Computed values

Calculations on Li2NbO6Ta (space group R3) with DFT (PBE) (remark: doubtful) yield an electron effective mass of 1.43 m0.
With DFT (PBE), we obtain for CsSnClIBr (space group P4/mmm) (1 + 1 superlattice) an electron effective mass of 0.11 m0.
Calculations on AlF4K (space group I-4m2) with DFT (PBEsol) yield an electron effective mass of 0.58 m0.
With DFT (r2SCAN), we obtain for BaSrZrTiO6 (space group Pm) (1 + 1 superlattice) (remark: doubtful) an electron effective mass of 2.19 m0.
With DFT (PBE), we obtain for BaBiCdF (space group P4/nmm) (remark: doubtful: the gap is so narrow that the bands may be inverted) an electron effective mass of 0.17 m0.
With DFT (LDA), we obtain for rock-salt SSr an electron effective mass of 0.45 m0.
With WC, we obtain for Cd3MgS2Se2 (space group Cmm2) (1 + 1 superlattice) an electron effective mass of 0.12 m0.
Calculations on Li3PS2Se2 (space group Fmm2) (1 + 1 superlattice) with mBJ yield an electron effective mass of 1.35 m0.
Calculations on AlCdGaS4 (space group P2) (2 + 2 superlattice) with DFT (PBEsol) yield an electron effective mass of 0.23 m0.
With PBE+D3(BJ), we obtain for MoSSe3W (space group P3m1) (2 + 2 superlattice) an electron effective mass of 0.54 m0.
Calculations on A-type Gd2O3 with DFT (PBE) (remark: doubtful) yield an electron effective mass of 3.87 m0.
With DFT (r2SCAN), we obtain for AsGaInP (space group Pmm2) (3 + 3 superlattice) an electron effective mass of 0.06 m0.